Calculated properties

[DFT (PBE)] CaIrSi (P4/nmm): total magnetic moment per atom = 0.00 μ_B/atom
[DFT (PBE)] LiTaIrAl (F-43m): total magnetic moment per atom = 0.00 μ_B/atom
[BEEF-vdW] ThNiP (I4_1md): total magnetic moment per atom = 0.00 μ_B/atom
[r2SCAN+rVV10] Zn2AsI (I-42d): total magnetic moment per atom = 0.00 μ_B/atom
[DFT (r2SCAN)] KCrIr3P4 (P2): total magnetic moment per atom = 0.00 μ_B/atom
[DFT (r2SCAN)] WRe2C (Pnma): total magnetic moment per atom = 0.00 μ_B/atom
[r2SCAN+rVV10] Tl2Hg3S4 (P3m1): total magnetic moment per atom = 0.00 μ_B/atom
[DFT (r2SCAN)] ScMgAg (P4/nmm): total magnetic moment per atom = 0.31 μ_B/atom